Computed values

Within rVV10, a sheet of 1T-HfSe2 [P-3m1] (2 layers) is found to have an electron affinity χ of 5.12 eV. Within r2SCAN meta-GGA, the (311) surface plane of fcc copper (10.7 Å slab) is found to have a surface energy of 1.83 J/m². Experiment gives Cu (Fm-3m) a mean surface energy of 1.73 J/m². Within r2SCAN meta-GGA, a Pb substitutional on Al ($\mathrm{Pb_{Al}}$) (site 3 of 3) in monoclinic AlScN$_2$ [Cm] (site fraction 1/9) is found to have an a of 10.16 Å, a lattice parameter b of 3.065 Å, a unit-cell parameter c of 8.741 Å, a ⟨d$_{NN}$⟩ (dopant site, 6-fold coordination) of 2.281 Å and a relative change in mean atomic volume of 3.488 %. Within PBE+D3(BJ), a neutral S vacancy ($\mathrm{V_{S}}$) in 1T-SnSSe (27-atom supercell, elemental reference states) is found to have a formation enthalpy of 1.88 eV. trigonal Ti$_3$CN$_2$ [P$\bar{3}$m1] was studied in r2SCAN meta-GGA, where its a equals 3.020 Å and its unit-cell parameter c equals 7.398 Å. Within GGA-PBEsol, KLi [Pm-3m] is found to have a calculated density of 0.864 g/cm³, a ⟨d$_{NN}$⟩ of 3.859 Å, a mean K–neighbor distance (8 nearest neighbors) of 3.859 Å and a mean Li–neighbor distance (8 nearest neighbors) of 3.859 Å. Within GGA-PBE, the (100) surface plane of orthorhombic NiPtGeSi [Pmn2$_1$] (7.1 Å slab) is found to have a density of states at the Fermi level of 0.380 states/eV per atom. Within GLLB-SC, the (100) surface plane of orthorhombic Ga$_2$SeS [Pmn2$_1$] (3.7 Å slab) is found to have a calculated band gap of 2.16 eV. Within GGA-PBE, an O substitutional on N ($\mathrm{O_{N}}$) (site 4 of 4) in alpha-silicon nitride (site fraction 1/16) (remark: doubtful: it includes the strain energy of another functional's geometry) is found to have a ΔE$_{sub}$ of 1.26 eV. Within MACE-MPA-0 (machine-learned potential), a neutral O vacancy ($\mathrm{V_{O}}$) (next to 2 Si) in orthorhombic TiSi$_2$O$_6$ [C222] (36-atom supercell, elemental reference states) is found to have a formation enthalpy of 6.07 eV. hexagonal PbNbS$_2$ [P6$_3$/mmc] was studied in r2SCAN meta-GGA, where its a equals 3.379 Å and its unit-cell parameter c equals 17.84 Å. A two-dimensional structure of monoclinic SnGeSe$_2$ [P2$_1$/m] (3 ML) was studied in rev-vdW-DF2, where its hole conductivity effective mass (directional harmonic mean) equals 0.264 mₑ. A thin film exposing the (110) face of cadmium selenide (~8 Å thick) was studied in GGA-PBEsol, where its work function Φ equals 5.02 eV. Within r2SCAN meta-GGA, the (11$\bar{2}$0) surface plane of trigonal Hg$_2$MgS$_3$ [P3m1] (8.2 Å slab) is found to have a surface energy of 0.35 J/m². Within GGA-PBEsol, wurtzite CdS [P63mc] is found to have a bulk modulus K of 61 GPa. Measurements on it find a bulk modulus of 59 GPa (hexagonal, polycrystal, 293 K). A Te substitutional on I ($\mathrm{Te_{I}}$) (site 3 of 6) in trigonal copper(I) iodide [P3m1] (doped with 5.56% tellurium) was studied in DFT-LDA (remark: doubtful: the moment doesn't fit the electron count, so bands are partly filled on this k-mesh), where its net spin magnetisation per cell equals 0.555 μ_B and its largest on-site spin moment equals 0.138 μ_B. Within GGA-PBEsol, a F substitutional on O ($\mathrm{F_{O}}$) (site 1 of 2) in tetragonal RuTiPb$_2$O$_6$ [I4/m] (doped with 8.33% fluorine) (remark: doubtful) is found to have a largest on-site spin moment of 1.125 μ_B. Within PBE+D3(BJ), a sheet of Re3S4Cl [P-1] (2 layers) is found to have an electron affinity χ of 5.31 eV. Within PET-OMat-S (machine-learned potential), a neutral H interstitial defect ($\mathrm{H_{i}}$) in hexagonal molybdenum mononitride [P6$_3$/mmc] (32-atom host supercell, Mo-rich regime) is found to have a formation enthalpy of 1.81 eV. Ta2TiVSe8 [C2/m] was studied in GGA-PBEsol, where its mean Ta–neighbor distance (6 nearest neighbors) equals 2.550 Å. rhombohedral BiSbTe$_3$ [R3m] was studied in DFT-LDA, where its cell volume per atom equals 32.2 Å³ per atom. Within r2SCAN meta-GGA, a sheet of NiClBr [R3m] (1 layer) (remark: doubtful: it includes the strain energy of another functional's geometry) is found to have a formation energy of -0.91 eV per atom. Within PET-OMat-S (machine-learned potential), a Zn substitutional on Si ($\mathrm{Zn_{Si}}$) (next to 1 Nb, 5 Pt and 2 Si) in orthorhombic Pt$_2$NbSi$_3$ [Pmc2$_1$] (site fraction 1/12) is found to have a ΔE$_{sub}$ of 0.70 eV. The (10-10) surface of Pt2Si [P-62m] (5.6 Å film) was studied in vdW-DF2, where its calculated band gap equals 0.00 eV.